Calculated properties

Pd₆CuAg₂ (Fmmm, No. 69) was studied in r2SCAN meta-GGA, where its permittivity at 633 nm (ε1) equals -11 and its permittivity at 633 nm (ε2) equals 17.